Calculated properties

Crystal & Space group & Case & Theory & Result \\
\hline
Bi₄Sb₂S₃ & P3̄m1, No. 164 & - & HSE06+D3(BJ) & average volume per atom 26.9 Å³/atom \\
Ba3SrNb2O9 & P-3m1 & -3% biaxial strain in the (10-10) plane & LDA & calculated VBM–CBM gap 2.91 eV \\
CsSnGaCl₆ & P312, No. 149 & - & r²SCAN & average volume per atom 34.9 Å³/atom \\
Al₄Pb & I4/m, No. 87 & - & PBEsol & lowest optical phonon frequency at Γ (imaginary shown as negative) 94.28 cm^-1 \\